initially bare diamond(100), with symmetric dimers (2×1), after adsorbing 19.8 F per nm², removal of one surface atom as CF2(g), 1.01 nm² cell / HSE06//r2SCAN+rVV10 (remark: not checked against measurements; a rebuilt layer, which a real surface needn't reach; an upper bound; r2SCAN+rVV10's magnetism here may be an artefact; this coverage is unstable against its neighbours, or a lower structure was missed) / minimum removal energy over the sites sampled, any ligands coming from the surface: 0.84 eV
reaction Al(C2H5)(Cp)* → Al(Cp)* + C2H5* on Al/Ir-terminated IrAl(110) / rev-vdW-DF2 (remark: this method missed its lab check; no saddle, as the path falls straight to the products) / barrier along the proposed path, relative to the adsorbed reactant: 1.28 eV
NH2⁻ formation from gaseous InF(NH2) by electron-induced ion-pair dissociation, leaving InF⁺ / PBE0-D3(BJ)//ωB97X-D3(BJ) (remark: not checked against measurements) / 0 K thermochemical threshold energy: 10.20 eV
amorphous InGaZnO4, O atom (of a hydroxyl; neighbours Ga at 1.88 Å (which has 4 O), Zn at 2.09 Å (5 O), Zn at 2.25 Å (5 O); H at 0.974 Å; 0.97 Å from the defect) at interstitial H (charge +1; as a hydroxyl; nearest metals Ga at 2.4 Å, Zn at 2.5 Å, Zn at 2.7 Å, Zn at 2.8 Å and Ga at 3.0 Å), 1 eV broadening, energy scale calibrated to ZnO's measured peak / r2SCAN with half a core hole (remark: such values missed their lab check; a learned potential made the glass) / O K-edge absorption onset at a cross section of 0.25 Mb: 534.43 eV / normalized first moment of the O K-edge XAS spectrum over 528–548 eV: 540.23 eV / O K-edge XAS peak position (1st of 2 peaks): 537.9 eV / absorption peak position E_peak at the O K edge (peak 2 of 2): 546.9 eV
isolated neutral B–Ni atom pair, pair energy minus the sum of the isolated-atom energies, lowest state found / scalar-relativistic PBE0 (remark: not checked against measurements) / pair potential V(r) at r = 0.8 Å: 46.68 eV / pair potential V(r) at r = 0.9 Å: 25.41 eV / pair potential V(r) at r = 1 Å: 13.52 eV / pair potential V(r) at r = 1.1 Å: 6.536 eV / pair potential V(r) at r = 1.2 Å: 2.296 eV / pair potential V(r) at r = 1.3 Å: -0.277 eV
isolated Ta atom on pristine W2N(001) (tetragonal, prototype β-Mo2N) / r2SCAN+rVV10 (remark: this method missed its lab check on metal adatoms; the adatom is metastable, as it's lower once it enters or rearranges the surface; the slab's magnetism may be an artefact; the surface is metastable, as it has a lower form) / energy of adsorption from the free atom (negative for stable adsorption): -6.721 eV
dissociation of CH3NH* into CH3N* and H* on Si-terminated hexagonal MoSi2(10-11) / rev-vdW-DF2 / r(N···H) of the scissile bond in the transition structure: 1.60 Å / magnitude of the TS imaginary frequency with the slab atoms held fixed: 1300 cm-1 / transition-state net Bader charge of the adsorbate: -1.14 e / ZPVE correction to the forward barrier height: -0.24 eV
cadmoselite (CdSe), F substitutional on Se, chemical potentials referenced to the elemental phases / r2SCAN+rVV10 with HSE06 band edges (remark: not checked against measurements) / formation energy for EF in the middle of the band gap: -1.66 eV / most stable charge state with the Fermi level at midgap: 1 e
isolated neutral Tc–Tl atom pair, b = 0 trajectory on the lowest electronic state found, as a function of relative translational energy / scalar-relativistic LDA (remark: not checked against measurements) / turning-point distance for a collision energy of 300 eV: 0.985 Å / turning-point distance for a collision energy of 1000 eV: 0.743 Å / turning-point distance for a collision energy of 3000 eV: 0.544 Å
amorphous In-Ga-Zn oxide (In:Ga:Zn = 2:2:1), H atom (neighbours In at 1.87 Å (which has 5 O), In at 2.03 Å (5 O); nearest O at 2.55 and 2.76 Å) at interstitial H (charge -1; as H on metal; nearest metals In at 1.9 Å, In at 2.0 Å, In at 2.8 Å, In at 3.1 Å and In at 3.4 Å) / HSE06 on r2SCAN geometries (remark: such values missed their lab check, which had only other elements; a learned potential made the glass; usually not the lowest form at this charge) / ²H QCC (C_Q): 0.059 MHz / electric-field-gradient (EFG) asymmetry η: 0.11
hydroxylated α-Al2O3(0001) (15.3 bridging OH/nm²), band of the bend of OH bonded to two Al and Hf (the higher in wavenumber of 2 such; 2 modes per cell) at the reacting site after the step O-HfCl3* + H2O → O-HfCl2(OH)* + HCl (earlier: HfCl4 binds at O-H and loses Cl as HCl), cell covering 1.4 square nanometres / r2SCAN+rVV10 (remark: such values missed their lab check in r2SCAN+rVV10; the product may have lower forms) / mean harmonic wavenumber weighted by IR intensity: 1086 cm-1 / ω_harm (D in place of H): 810 cm-1
Nb2InC MAX phase (space group P63/mmc, No. 194), at the r2SCAN equilibrium geometry / r2SCAN + SOC / ballistic conductance per unit area across the (0001) plane: 0.370 ×10¹⁵ S/m² / ballistic conductance per unit area across the (10-10) plane: 0.547 ×10¹⁵ S/m² / ballistic conductance per unit area across the (11-20) plane: 0.540 ×10¹⁵ S/m² / ballistic conductance per unit area across the (10-11) plane: 0.544 ×10¹⁵ S/m²
pristine TiN(100) against an amorphous Al2O3 surface carrying 7.2 OH groups per nm², initial uptake of bis(ethylbenzene)molybdenum after the inhibitor 3-hexyne (100 Pa; a layer with a one-molecule gap in each cell wherever it stays), precursor partial pressure 10 Pa / transition-state theory on r2SCAN+rVV10 (no better than guessing on published processes) (remark: this method missed its lab check on sticking probabilities; first steps on ideal surfaces, not a film's selectivity; one patch of a glass that a learned potential made; the limits are for a further step that takes 1 s or no time; the slab has a lower form; this approach missed its lab check on selectivity; uptake on Al2O3 may be too low; uptake on TiN(100) is rough) / lower limit of log10 of the uptake rate on TiN(100) over that on Al2O3 at 250 °C: 0.0 / lower limit of log10 of the uptake rate on TiN(100) over that on Al2O3 at 350 °C: 0.1 / log10 of the TiN(100)/Al2O3 uptake rate ratio, upper limit, at 250 °C: 2.8 / log10 of the TiN(100)/Al2O3 uptake rate ratio, upper limit, at 350 °C: 4.7
α-cristobalite SiO2(101) slab with single (Q3) silanols at a coverage of 4.9 nm⁻², C atom (in C2H4O; bonded to H, O and C, and to O of the surface) of reacted MeCHO (turned into C2H5O2 (with OH from the slab, on Si)), coverage 0.61 × 10¹⁴ cm⁻² / r2SCAN ΔSCF on r2SCAN+rVV10 geometries (remark: not checked against measurements; other products may be lower) / core-level C 1s binding-energy shift (relative to C bonded to H, O and C in gaseous MeCHO): -0.17 eV / initial-state part of the C 1s shift (relative to C bonded to H, O and C in gaseous MeCHO): 1.09 eV / final-state (screening) part of the C 1s shift (relative to C bonded to H, O and C in gaseous MeCHO): -1.26 eV
gas-phase negative ion formation via e⁻ + SiCl3I → SiCl2I⁻ + Cl / ωB97M-V//ωB97X-D3(BJ) (remark: not checked against measurements) / 0 K thermochemical threshold energy: 1.44 eV
an isolated pair of neutral K and Ag atoms, lowest electronic state found, positive if the Ag end is positive / scalar-relativistic r2SCAN / net electric dipole at a pair distance of 2 Å: -6.30 D / net electric dipole at a pair distance of 2.2 Å: -6.61 D / net electric dipole at a pair distance of 2.4 Å: -6.97 D